V_O–S complex near the Al2O3/cation-terminated In0.5Ga0.5As(001) interface, 0.1 Å into the In0.5Ga0.5As from interface 1, its upper cation-terminated (001) face against Al2O3 by HISS (remark: one site in one model; shallow levels aren't counted; includes a wider rearrangement of the stack) => stable charge across the gap of In0.5Ga0.5As 0.00 e